- Lu₂ScAlO₆ in C2/m, Ti dopant on a Sc site (Ti_Sc), 1 in every 4 substituted: DFT-HSE06 substitution energy 1.38 eV
- YCo9Si2 in I41/amd, Mn substituting for Co (12-fold site), 1 in 18: DFT-PBEsol density of states within about 0.4 eV of the Fermi level 1.133 states/eV per atom, spin polarisation near the Fermi level -34.17 %, net spin moment of the cell 19.93 μB, largest spin moment on one atom 2.729 μB
- Sc₁₀Ge₃Te₃ in P31m, Al dopant on a Ge site (Al_Ge), 1 in every 9 substituted: DFT-r2SCAN density of states within about 0.4 eV of the Fermi level 0.754 states/eV per atom
- LaCu2F6 in C2/m, (110) surface, 7.4 Å film: r2SCAN+D4 electron affinity 4.82 eV
- PdAl in P2₁3, Ir dopant on an Al site (Ir_Al), 1 in every 16 substituted: DFT-PBEsol density of states within about 0.4 eV of the Fermi level 0.375 states/eV per atom
- Ca₂CdSb₂ in Pnma, (010) surface, film thickness 9.2 Å: DFT-PBEsol ionization energy 4.08 eV
- Ca₂Rh₃As in R3̄m, neutral As antisite on the Rh site (As_Rh), 24-atom cell, μi = μi(pure element): DFT-HSE06 (remark: doubtful: it includes the strain energy of another functional's geometry) formation energy 0.01 eV
- Zn₂ZrTi₃O₁₀ in Cm: DFT-PBEsol calculated band gap 2.61 eV
- Mo₅Pt₄ in I4/mmm, neutral vacancy on the Pt sublattice (V_Pt), supercell of 27 atoms, under molybdenum-rich conditions: DFT-r2SCAN formation energy 2.70 eV
- InAl₅N₄P₂ in Cm, neutral interstitial O (Oᵢ), 36-atom simulation cell: DFT-r2SCAN density of states within about 0.4 eV of the Fermi level 0.084 states/eV per atom
- K₂PdSe₂ in Immm, neutral vacancy on the Se sublattice (V_Se), 35-atom cell, μi = μi(pure element): DFT-HSE06 formation energy 2.67 eV
- RhMn3Se8 in P-3m1: DFT-PBEsol density of states within about 0.4 eV of the Fermi level 0.440 states/eV per atom, spin polarisation near the Fermi level 12.88 %, largest spin moment on one atom 3.317 μB
- UCrO4 in P21/c, (001) surface, 5.3 Å film: DFT-PBEsol mean distance to the nearest neighbour 1.935 Å, distance between the film's outermost nuclei 3.964 Å, shortest distance between two atoms 1.873 Å
- CaGd₂O₄ in Fd3̄m: DFT-PBEsol lattice constant a 9.665 Å
- Au₃AgIn₅ in I4̄m2: DFT-PBEsol density of states within about 0.2 eV of the Fermi level 0.334 states/eV per atom, shear modulus (Hill average) 15.06 GPa, Young's modulus (Hill average) 42.46 GPa, elastic constant C11 108.0 GPa, elastic constant C12 54.50 GPa, elastic constant C13 69.63 GPa
- Sr₂Au₂Bi, (110) film, ~14 Å thick, indexed on the ordered crystal's axes: DFT-HSE06 density of states within about 0.2 eV of the Fermi level 0.250 states/eV per atom